compound; space group; case; theory; remark; electronic density of states near the Fermi level (within about 0.4 eV) [states/eV per atom]
TiRuSi; Pnma; under uniaxial strain of -1% in the [010] direction; DFT (r2SCAN); doubtful: the average over energy may be far from the value at the Fermi level itself, and can even change the other way; 0.463